{"formula": "Ta2NbSi2", "sg": "P4/mbm", "xc": "DFT (PBEsol)", "transverse speed of sound in a polycrystal [km/s]": 3.324, "elastic Debye temperature [K]": 441.2}
{"formula": "Sr2PdGe2", "sg": "C2/m", "case": "neutral V_Ge defect (3-fold site), 30-atom cell, from the pure elements", "xc": "r²SCAN+D3(BJ)-ATM", "remark": "doubtful: it includes the strain energy of another functional's geometry", "defect formation energy [eV]": 1.8}
{"formula": "MgScHf", "case": "(100) slab, about 8 Å thick", "xc": "HSE06 hybrid DFT", "work function [eV]": 3.2}
{"formula": "Mg2Ti3AlS8", "sg": "R-3m", "case": "neutral Al_Ti defect, 28-atom cell", "xc": "r2SCAN meta-GGA", "density of states within about 0.4 eV of the Fermi level [states/eV per atom]": 0.298, "spin polarisation near the Fermi level [%]": 96.23, "net spin moment of the cell [μB]": 5, "largest spin moment on one atom [μB]": 0.867}
{"formula": "MgLa2O4", "sg": "Cmce", "case": "(110) surface, 7.5 Å film", "xc": "LAK", "remark": "doubtful: it includes the strain energy of another functional's geometry", "surface energy [J/m²]": 1.4}
{"formula": "Ga5Al3Sb8", "sg": "Cm", "case": "Ge substituting for Al (site 2 of 3), 1 in 6", "xc": "r2SCAN meta-GGA", "remark": "doubtful", "substitution energy [eV]": 1.3}
{"formula": "YAuAgIn", "case": "(110) film, about 10 Å thick, with Cu for the outermost Ag", "xc": "DFT (PBEsol)", "mean distance to the nearest neighbour [Å]": 2.777, "height between the outermost atoms [Å]": 8.210, "distance from a replaced site to the nearest atom of the rest of the film [Å]": 2.635}
{"formula": "beta-MoGe2", "case": "Cd_Mo defect, 1 in 9", "xc": "HSE06 hybrid DFT", "substitution energy [eV]": 3.9}